First-principles data

At the PBEsol level, tetragonal Ti$_{2}$ZrBa$_{3}$O$_{9}$ (space group #99) (under uniaxial strain of -1.2% in the [100] direction) shows a hole mass (harmonic mean over directions) of 1.387 m_e, an energy relative to the unstrained cell of 1.346 meV/atom and a uniaxial stress, positive in tension of -2.515 GPa. At the PBEsol level, cubic ordered Mg$_{0.75}$Zn$_{0.25}$O (space group #221) (remark: doubtful) shows a hole mass (harmonic mean over directions) of 0.721 m_e. At the PBEsol level, tetragonal barium titanium oxide (space group #99) (under uniaxial strain of +1% in the [001] direction) (remark: doubtful) shows a hole mass (harmonic mean over directions) of 1.244 m_e. According to PBE, rhombohedral ordered Sc$_{0.75}$Al$_{0.25}$N (space group #166) (under uniaxial strain of -1.5% in the [11-20] direction) (remark: doubtful: the gap is so narrow that the bands may be inverted) has a hole mass (harmonic mean over directions) of 0.406 m_e.